First-principles data

Formula  Space group  Case  Method  Remark  Result
Si2CN4  Aea2  vanadium (V, which isn't a vacancy) on Si's site  HSE06  this method missed its lab check on levels  spectral width of the emission at T = 300 K (e⁻ capture, initial q = 0) 0.78 eV
B-Nb₂O₅  -  Fe in an interstitial position (Feᵢ)  HSE06  a lower state may be missing; this method missed its lab check on levels  free-to-bound emission linewidth at 300 K (hole capture in charge state +2) 0.70 eV
InAl3As4  P-43m  K on Al's site, an ordered alloy  HSE06  -  spectral width of the emission at T = 300 K (e⁻ capture, initial q = -1) 0.26 eV
WO₃  P2₁/c  Re at the W position (Re_W)  HSE06  not converged with the cell's size; a lower state may be missing; a charge may not be stable  free-to-bound emission linewidth at 300 K (hole capture in charge state 0) 0.63 eV
HfSiO₄  I4₁/amd  Ta at the Si position (Ta_Si)  HSE06  this method missed its lab check on levels  free-to-bound emission linewidth at 300 K (hole capture in charge state 0) 0.74 eV
cubic Sc2O3  Ia-3  interstitial Co  DD-RSH-CAM  a lower state may be missing; this method missed its lab check on levels  free-to-bound emission linewidth at 300 K (hole capture in charge state +1) 0.70 eV
normal spinel MgAl₂O₄  -  W at the Mg position (W_Mg)  DD-RSH-CAM  -  free-to-bound emission linewidth at 300 K (hole capture in charge state +1) 0.89 eV
Al2SbAs  P-4m2  Na on Al's site, an ordered alloy  DD-RSH-CAM  may be too deep  spectral width of the emission at T = 300 K (e⁻ capture, initial q = -1) 0.26 eV
Dy2O3  Ia-3  Pd on Dy's site, on the 8a site with 6 O neighbours at a mean 2.28 Å  DD-RSH-CAM  a charge may not be stable  spectral width of the emission at T = 300 K (e⁻ capture, initial q = 0) 0.83 eV
ordered In₀.₅Al₀.₅P  P4̄m2  Mo at the In position (Mo_In)  HSE06  -  spectral width of the emission at T = 300 K (e⁻ capture, initial q = +1) 0.28 eV